DFT results

According to DFT-PBEsol, calcium pyroniobate (C2/m) (remark: doubtful) has a directional harmonic mean hole mass ⟨1/mh*⟩⁻¹ of 1.772 m_e.

At the r2SCAN+D3(BJ) level, Sb₃Te₄ (R3̄m) shows a mean density of states in a window of roughly ±0.2 eV centred on EF of 0.491 states/eV per atom.

At the r2SCAN+D3(BJ) level, C₁₂H₈Br₂AuN₄ (P1̄) (at 7.5 GPa) shows an a-axis lattice constant of 6.185 Å, a unit-cell edge length b of 6.848 Å, a lattice constant c of 7.478 Å, a ρ of 3.571 g/cc, a mean nearest-neighbour (NN) spacing of 1.275 Å and a shortest H–neighbor distance in the first coordination shell of 1.076 Å.

At the DFT-PBEsol level, La2Ni2Au (Cmmm) (-1.6% biaxial strain in the (001) plane) shows a cell volume per atom of 20.3 Å³/atom.

According to PET-OMat-S (machine-learned potential), WRuCo₄ (F4̄3m) has a cell volume per atom of 11.9 Å³/atom.

According to DFT-PBEsol, HfTi3Si2C6 (P3m1) (+1.6% uniaxial strain along [11-20]) has an E(ε) − E(0) of 1.952 meV per atom and a stress along the uniaxial loading direction (positive for tension) of 3.333 GPa.

According to AM05, HfNbF₆ (P4/mmm) (P4/mmm order with 33% unlike pairs) has a mean density of states in a window of roughly ±0.4 eV centred on EF of 0.648 states/eV per atom and an energy relative to the ordered Fm3̄m structure of 7.917 meV per atom.

According to PET-OMat-S (machine-learned potential), TaAg5 (P-62m) has a B0 of 114 GPa.

At the PBEsol+SOC level, KPrS2 (R-3m) shows a largest local magnetic moment (spin contribution) of 1.855 μ_B and a magnitude of the largest atomic orbital magnetic moment of 1.991 μ_B.

At the HSE12 level, Li₂NiBr₅ (Cm) shows a calculated bandgap of 1.10 eV.

At the WC level, Sn₅SSe₄ (C2/m) shows a formation enthalpy of -0.45 eV atom⁻¹.

At the r2SCAN+SOC level, Fe₅Ga (P4/mmm) (on the lattice of Fe5Si) shows a net magnetization of 2.09 μB per atom.